Computed values

Bi₂GdO₄Br in P4/mmm, at a temperature of 300 K / r²SCAN / lattice contribution to the thermal conductivity parallel to a: 9.2 W/m·K / phonon thermal conductivity along b: 9.2 W/m·K / lattice thermal conductivity along [001]: 1.3 W/m·K